Calculated properties

| Formula | Space group | Case | Functional | Remark | Result | measured |
|---|---|---|---|---|---|---|
| OsSbTe (100) | #14 | 12.1 Å film | HSE03 | - | electron affinity 4.53 eV | - |
| AgMgSr<sub>2</sub> (110) | #123 | 5.5 Å film | HSE03+SOC | doubtful | density of states within about 0.2 eV of the Fermi energy 0.973 states/eV per atom | - |
| Sn<sub>5</sub>Cd<sub>4</sub>GeO<sub>16</sub> | #2 | neutral point defect V<sub>O</sub> (site 4 of 8), 52-atom cell | RS-DDH | - | calculated largest energy gap near the Fermi level 2.704 eV; calculated ε(lowest unoccupied) − ε(highest occupied) 2.704 eV | - |
| AlTi<sub>4</sub>C<sub>2</sub>O | #38 | - | HSE06 hybrid DFT | - | density of states within about 0.4 eV of the Fermi energy 0.274 states/eV per atom | - |
| CrF<sub>5</sub> | #57 | point defect O<sub>F</sub> (site 3 of 4), 1 in 20 | HSE06 hybrid DFT | - | calculated ε(lowest unoccupied) − ε(highest occupied) 2.964 eV; net spin magnetic moment per cell 3 μB; largest single-site spin moment (m<sub>max</sub>) 0.903 μB | - |
| CuKRbAs | #40 | - | DFT (PBEsol) | - | isotropic shear modulus μ (Hill approximation) 9.04 GPa; aggregate Young's modulus Y (VRH) 23.77 GPa; Poisson's ratio (Voigt–Reuss–Hill average) 0.315; longitudinal wave velocity of the polycrystalline aggregate 2.966 km/s; polycrystalline shear wave velocity 1.542 km/s; Debye temperature Θ<sub>D</sub> from the average sound velocity 167.8 K | - |
| Al<sub>2</sub>Ti<sub>6</sub>O (10-10) | #164 | 9.9 Å film | DFT (PBEsol) | - | calculated band gap E<sub>g</sub> 0.00 eV | - |
| Ga2AlN3 | C2221 | (110) surface, 8.5 Å film | r2SCAN+D3(BJ)-ATM+SOC | - | ionization energy 5.87 eV | - |
| Rb2K2CdP2 | R-3m | Sr substituting for Rb, 1 in 8 | HSE06 hybrid DFT | doubtful | net spin magnetic moment per cell 1 μB | - |
| KHfO3 | C2/m | neutral K vacancy, 40-atom cell | DFT (PBEsol) | - | net spin magnetic moment per cell 1 μB; largest single-site spin moment (m<sub>max</sub>) 0.116 μB | - |
| Zn<sub>4</sub>Pt<sub>2</sub>La<sub>3</sub> | #12 | neutral point defect V<sub>Zn</sub> (next to 1 Pt and 2 Zn), 27-atom cell | r2SCAN meta-GGA | - | density of states within about 0.4 eV of the Fermi energy 0.703 states/eV per atom | - |
| Ta2Si | I4/mcm | Mo substituting for Si, 1 in 8 | BEEF-vdW | doubtful: it includes the strain energy of another functional's geometry | energy of substitution 2.96 eV | - |
| Ni<sub>3</sub>Cu<sub>2</sub>Co<sub>2</sub> | #2 | - | DFT (PBEsol) | - | density of states within about 0.4 eV of the Fermi energy 1.113 states/eV per atom; spin polarization ratio near the Fermi energy -63.91 %; largest single-site spin moment (m<sub>max</sub>) 1.671 μB | - |
| AlPd<sub>14</sub>V | #123 | - | DFT (PBEsol) | - | density of states within about 0.4 eV of the Fermi energy 1.139 states/eV per atom | - |
| InPd<sub>3</sub>Mg<sub>4</sub> | #123 | neutral point defect V<sub>In</sub>, 32-atom cell | r2SCAN meta-GGA | - | average outward displacement of the defect's nearest neighbors -0.030 Å; largest displacement of a host atom 0.160 Å | - |
| MgCd4HgTe6 | Cm | neutral Te vacancy (site 6 of 6), 36-atom cell | mBEEF | - | calculated largest energy gap near the Fermi level 1.400 eV; calculated ε(lowest unoccupied) − ε(highest occupied) 1.400 eV | - |
| Al<sub>15</sub>Ti<sub>8</sub>Ge | #5 | - | DFT-LDA | - | density of states within about 0.4 eV of the Fermi energy 0.487 states/eV per atom | - |
| KAsF<sub>6</sub> (010) | #12 | 15.4 Å film | r2SCAN meta-GGA | - | specific surface energy 0.09 J/m2 | - |
| ZnKP (11-20) | #187 | 12.1 Å film | r2SCAN+rVV10 | - | electron affinity 2.28 eV | - |
| PdRu<sub>3</sub>Zr<sub>2</sub>Si<sub>3</sub> (010) | #38 | 10.9 Å film | HSE12s | doubtful: it includes the strain energy of another functional's geometry | specific surface energy 2.56 J/m2 | - |
| ZrSe | P63/mmc | - | r2SCAN meta-GGA | - | atomic volume 20.0 Å³/atom | - |
| Sc2Pd2Sn | P4/mbm | - | DFT (PBEsol) | - | atomic volume 18.5 Å³/atom | - |
| CoLaH<sub>6</sub> | #166 | point defect Ba<sub>La</sub>, 1 in 4 | r2SCAN meta-GGA | - | net spin magnetic moment per cell 1 μB; largest single-site spin moment (m<sub>max</sub>) 0.302 μB | - |
| SnPb<sub>3</sub>S<sub>4</sub> (010) | #11 | 4.1 Å film | DFT-LDA | - | ionization energy 5.00 eV | - |
| BiCa<sub>2</sub>S (11-20) | #166 | 4.0 Å film | r2SCAN+SOC | - | specific surface energy 0.64 J/m2 | - |
| Co<sub>9</sub>Ir<sub>15</sub>Ru<sub>10</sub>Cu<sub>2</sub> | #143 | far pair | CHGNet 0.3.0 (machine-learned potential) | - | pair interaction energy E<sub>int</sub> (negative values indicate attraction) 0.034 eV | - |
| Al<sub>5</sub>Ga<sub>3</sub>P<sub>8</sub> | #160 | neutral point defect Al<sub>P</sub> (site 7 of 8), 48-atom cell, from the pure elements | MACE-MPA-0 (machine-learned potential) | - | ΔE<sub>f</sub> 2.78 eV | - |
| ReSeTe | #2 | - | MACE-MPA-0+D3(BJ) (machine-learned potential) | - | formation energy from the elements -0.26 eV atom⁻¹ | - |
| Ga<sub>4</sub>MgSr (11-20) | #191 | 9.1 Å film | DFT (PBEsol) | - | workfunction 3.69 eV | - |
| AsS<sub>2</sub> | - | neutral point defect V<sub>S</sub> (next to 2 As) in a sheet, 30-atom cell | vdW-DF2 | doubtful | electron affinity 4.12 eV | - |
| (110) SrRh<sub>2</sub>SiGe surface | P4/nmm | slab thickness = 6.3 Å | PET-OMat-S (machine-learned potential) | - | specific surface energy 0.98 J/m2 | - |
| ZnMn | #123 | - | DFT (PBEsol) | - | density of states within about 0.4 eV of the Fermi energy 0.758 states/eV per atom; spin polarization ratio near the Fermi energy -35.00 %; largest single-site spin moment (m<sub>max</sub>) 2.852 μB | Mn0.50Zn0.50 (alloy, β1, CsCl type, Pm-3m): ordered moment 3.4 μB (for Mn, canted, total Mn moment, neutron diffraction) |